r2SCAN + spin-orbit coupling run on tetragonal Y2CoAgC (space group P4/mmm) finished: Co orbital moment for magnetization along the a axis = 0.045 μB
r2SCAN + spin-orbit coupling run on rhombohedral Li3Cr3TiO8 (space group R-3m) finished: local orbital moment on Cr with [−0.07 −0.15 1] as the spin quantisation axis = -0.024 μB
r2SCAN + spin-orbit coupling run on FeZnGe (space group Pmmm) finished: orbital moment μ_L of Fe for spins parallel to the c axis = 0.052 μB, Fe orbital moment for magnetization along the a axis = 0.053 μB
r2SCAN + spin-orbit coupling run on orthorhombic YCo2In (space group Pmma) finished: Y orbital moment for magnetization along the a axis = -0.012 μB, In orbital moment for magnetization along the a axis = -0.002 μB, orbital magnetic moment of yttrium with spins along the b axis = -0.018 μB, orbital magnetic moment of indium with spins along the b axis = 0.000 μB